{"compound": "spinel CdIn2Se4", "space_group": "Fd-3m", "system": "temperature: 600, bands: hse06, carriers: holes, doping: 19", "method": "perturbation theory (r2SCAN)", "AMSET input high-frequency relative permittivity": 8.0}